Calculated properties

Calculations on the initial uptake of RuO4 after the inhibitor benzotriazole (100 Pa; a full layer wherever it stays) on bare Ru(0001) versus amorphous SiO2 with 4.1 OH per nm² (precursor at 10 Pa) with transition-state theory on rev-vdW-DF2//r2SCAN+rVV10 (no better than guessing on published processes) (remark: this method missed its lab check on sticking probabilities; first steps on ideal surfaces, not a film's selectivity; one patch of a glass that a learned potential made; the limits are for a further step that takes 1 s or no time; the slab has a lower form; this approach missed its lab check on selectivity; uptake on Ru(0001) may be too high; uptake on SiO2 may be too low) yield a lower bound on the base-10 logarithm of the uptake rate on Ru(0001) relative to SiO₂ at 150 °C of 6.0, a lower bound on the base-10 logarithm of the uptake rate on Ru(0001) relative to SiO₂ at 250 °C of 5.6, a lower bound on the base-10 logarithm of the uptake rate on Ru(0001) relative to SiO₂ at 350 °C of 5.2, an upper limit of log10 of the uptake rate on Ru(0001) over that on SiO₂ at 150 °C of 9.0, an upper limit of log10 of the uptake rate on Ru(0001) over that on SiO₂ at 250 °C of 10.4 and an upper limit of log10 of the uptake rate on Ru(0001) over that on SiO₂ at 350 °C of 11.3.